Computed values

| Crystal | Space group | Theory | Remark | Result |
|---|---|---|---|---|
| monoclinic BaCuSi<sub>2</sub>P<sub>3</sub> | P2<sub>1</sub>/m | DFT-r2SCAN | - | modulus of rigidity 26.9 GPa; modulus of elasticity 66.3 GPa; Poisson ratio (ν) 0.23; density 3.80 g/cm³; bulk modulus of elasticity 39.5 GPa; elastic anisotropy index Aᵁ 1.5 |
| hexagonal Sc<sub>3</sub>Mg<sub>3</sub>Pd<sub>2</sub> | P-62m | DFT-r2SCAN | metallic, and in good metals electrons carry most of the heat | Pugh's ductility index (B/G) 3.20; v<sub>l</sub> 4.96 km/s; sound velocity v<sub>T</sub> (shear mode) 2.33 km/s; v<sub>m</sub> 2.62 km/s; θ<sub>D</sub> 285 K; minimum lattice thermal conductivity κ<sub>min</sub> 0.71 W m⁻¹ K⁻¹ |